Sr2AgPuO6 in C2/m, monoclinic was studied in r2SCAN+U, where its magnetic moment equals 0.00 μB per atom. Within DFT-r2SCAN, Ca2Au4InAl3 in P-4m2 is found to have an average Bader volume of Ca of 14.6 Å³, an average Bader volume of Au of 32.4 Å³, an average Bader volume of In of 21.2 Å³ and an average Bader volume of Al of 10.1 Å³. Ca2Zn3Ga4Ge in P-4m2, tetragonal was studied in DFT-r2SCAN, where its ω_p equals 5.00 eV, its Fermi-surface rms average of v_F equals 9.33 ×10⁵ m/s, its ρ_0 × λ equals 19.6 ×10⁻¹⁶ Ω m², its plasma frequency along the direction where it is lowest equals 1.80 eV, its plasma frequency along the direction where it is highest equals 5.99 eV and its resistivity–mean free path product along the best axis equals 13.9 ×10⁻¹⁶ Ω m². Within DFT-r2SCAN, NaNb6O15F in Amm2 is found to have a hole effective mass along a of 1.8 m_e, a m_h* along b of 6.5 m_e and a hole effective mass along [001] of 8.1 m_e. Cs5P5Se12 in P-4, tetragonal was studied in r2SCAN+rVV10 shifted to the HSE06 gap, where its calculated absorption onset energy minus bandgap equals 0.30 eV, its direct absorption onset at α = 10 μm⁻¹ equals 2.83 eV, its direct-transition absorption coefficient α(589 nm) equals 0.00 per μm and its ideal solar cell efficiency η (thickness L = 0.5 μm, direct absorption) equals 11.1 %. TiFeRuGa in I-4m2, tetragonal was studied in DFT-r2SCAN, where its principal component of the electric field gradient at the ruthenium site equals 0.68 ×10²¹ V/m², its EFG asymmetry parameter η at the Ru site equals 0.00, its absolute value of the nuclear quadrupole coupling constant of ruthenium equals 7.53 MHz, its highest zero-field quadrupole resonance frequency of the Ru nuclei equals 2.26 MHz, its principal component of the electric field gradient at the gallium site equals -0.08 ×10²¹ V/m² and its EFG asymmetry parameter η at the Ga site equals 0.12. Within r2SCAN+U, Li3Cr3SiO8 in R-3m, rhombohedral is found to have a largest spin magnetic moment in an atom-centered sphere of 2.42 Bohr magnetons. Ti4Ni2In5 in P2/m, monoclinic was studied in DFT-r2SCAN, where its average Bader volume of Ti equals 11.9 Å³, its average Bader volume of Ni equals 16.3 Å³ and its average Bader volume of In equals 23.6 Å³.